DFT results

compound & symmetry & method & calculated electronic band gap [eV] \\
\hline
rhombohedral Hf2Pt2GeSn & R3m & MN15 & 2.35 \\
tetragonal Ti2ZnSn & I-4m2 & r2SCAN meta-GGA & 0.00 \\
ZnZrPbO5 & P-1 & HISS+SOC & 3.47 \\
tetragonal Ti2PdAu3 & P4mm & DFT-LDA & 0.00 \\